compound & symmetry & system & method & CIELAB chroma C*$_{ab}$ & integrated solar absorptance A$_{sol}$ of an optically flat surface [%] & T$_{vis}$ (10 nm film) [%] & spectral bandwidth of optical hyperbolicity [eV] \\
\hline
NiRhIr$_{2}$ & P4/nmm, tetragonal & wavelength: 633, thickness: 10 & r2SCAN & 1 & 23 & 8 & 0.00 \\